First-principles data

| formula | space group | case | method | remark | result |
|---|---|---|---|---|---|
| VNi₂Zn | P4/mmm, tetragonal | (110) facet, t_film = 9.0 Å | DFT (r2SCAN) | - | average nearest-neighbor distance 2.466 Å; slab thickness between the outermost nuclei 7.593 Å; minimum nearest-neighbour distance 2.426 Å |
| HfZr₂N₃ | P2₁/m, monoclinic | - | HISS | - | N(E) within ~0.4 eV of EF 0.257 states/eV per atom |
| SrPdSb | P-6m2 | (11-20) surface, 6.8 Å film | r2SCAN+D3(BJ)-ATM+SOC | - | N(E) within ~0.2 eV of EF 0.838 states/eV per atom |
| AgIn8 | I4/mmm | (100) surface, 9.8 Å film | r2SCAN+SOC | - | E_vac − EF 3.98 eV |
| InTaOBr4 | C2 | sheet, 4 layers | rVV10 | - | cleavage energy 0.32 J m⁻² |
| CrPtNi₃ | C2/m, monoclinic | (010) facet, t_film = 7.2 Å | hybrid DFT (HSE06) | doubtful: it includes the strain energy of another functional's geometry | surface energy σ 2.31 J m⁻² |
| Ga4SeS3 | P-6m2 | - | DD-RSH-CAM | - | calculated widest DOS gap near the Fermi level EF 2.541 eV; calculated E_gap (HOMO-LUMO) 2.541 eV |
| HgGaTeI | - | two-dimensional (2D) nanosheet | DFT (r2SCAN) | doubtful | electron affinity 3.78 eV |
| CsBeF₃ | P2₁2₁2₁, orthorhombic | (100) facet, t_film = 7.2 Å | hybrid DFT (HSE06) | - | electron affinity 0.56 eV |
| In₂GaPAs₂ | Pm, monoclinic | - | hybrid DFT (HSE06) | - | calculated electronic band gap 0.87 eV |
| Mo₄Cr₃ | I4/mmm, tetragonal | substitutional tungsten impurity at the chromium site (WCr) (8-fold site), 1 out of 15 | optB88-vdW | doubtful: it includes the strain energy of another functional's geometry | substitutional energy 0.06 eV |
| W₂RuAl₅ | P4/mmm, tetragonal | substitutional germanium impurity at the aluminum site (GeAl) (next to 8 Al and 4 W), 1 out of 20 | r2SCAN+SOC | - | N(E) within ~0.4 eV of EF 0.540 states/eV per atom |
| Y₃Ni₂CuAl₃ | P6̄2m, hexagonal | (101̄0) facet, t_film = 18.1 Å | DFT-PBEsol | - | surface energy σ 1.67 J m⁻² |
| Nb₄Ag₃ | P6/mmm, hexagonal | - | DFT (r2SCAN) | - | N(E) within ~0.4 eV of EF 0.910 states/eV per atom |
| MgCoNi2C | P4/mmm | neutral Co-on-Ni antisite, 30-atom cell, from the pure elements | hybrid DFT (HSE06) | doubtful: it includes the strain energy of another functional's geometry | defect formation energy 0.77 eV |
| Na₁₅PbLi₁₆S₁₆ | I4mm, tetragonal | - | vdW-DF2 | - | calculated widest DOS gap near the Fermi level EF 2.183 eV; calculated E_gap (HOMO-LUMO) 0.362 eV |
| ordered In₀.₅Al₀.₅I₂ | P2₁/m, monoclinic | neutral indium vacancy (VIn), 24-site supercell | DFT (LDA) | - | total magnetization of the cell 1.002 μB; highest spin moment of any atom 0.252 μB |
| Pd₄CuAg | P1̄, triclinic | - | DFT (LDA) | - | N(E) within ~0.4 eV of EF 1.283 states/eV per atom |
| Ti₂IrCo₂NiAl₂ | P4̄m2, tetragonal | - | DFT-PBEsol | - | spin polarization near EF 8.47 %; highest spin moment of any atom 0.801 μB |
| W2TiMoSe8 | Pmm2 | neutral Se vacancy (next to 2 Ti and 1 W), 24-atom cell | r2SCAN+rVV10 | - | mean outward displacement of first-shell atoms from the defect site 0.242 Å; maximum host-atom displacement Δr_max 0.488 Å |
| La₂YLu₃O₉ | P3m1, trigonal | substitutional sulfur impurity at the oxygen site (SO) (site 7 of 9), 11.1% S substitution | hybrid DFT (HSE06) | - | unit-cell parameter a 3.737 Å; lattice parameter c 19.22 Å; average distance from the impurity site to the 4 nearest atoms 2.654 Å; per-atom volume change ΔV/V0 10.01 % |
| CaTi2O4 | Cmcm | Al substituting for Ti, 1 in 12 | hybrid DFT (HSE06) | - | N(E) within ~0.4 eV of EF 0.149 states/eV per atom |
| HfAgCu | P4/mmm, tetragonal | - | optPBE-vdW | - | N(E) within ~0.4 eV of EF 0.512 states/eV per atom |
| ordered CuAlSe₁.₅Te₀.₅ | C2, monoclinic | substitutional silver impurity at the copper site (AgCu), 25% Ag substitution | M08-SO | - | calculated widest DOS gap near the Fermi level EF 4.212 eV; calculated E_gap (HOMO-LUMO) 4.212 eV |